Calculated properties

Calculations on the gas-phase dissociation AlCl2(NHtBu)⁻ → AlCl2⁻ + NHtBu with ωB97M-V//ωB97X-D3(BJ) (remark: not checked against measurements) yield an energy change on dissociation at 0 K of 2.52 eV.